{"formula": "HfO2", "sg": "Pca21", "case": "vacancy of Hf, charge -1, spin 1/2, about C1 symmetry, nucleus: O with 1 O at 1.32 Å and 1 Hf at 2.40 Å, part of the defect and with the most spin", "xc": "r2SCAN on HSE06 geometries", "remark": "the state is in doubt; the electron may be partly the host's own; in a test radical the isotropic part was over 25% off the all-electron value", "isotropic part of the ¹⁷O hyperfine tensor [MHz]": -83.6, "b(¹⁷O) in A∥ = a + 2b [MHz]": -101}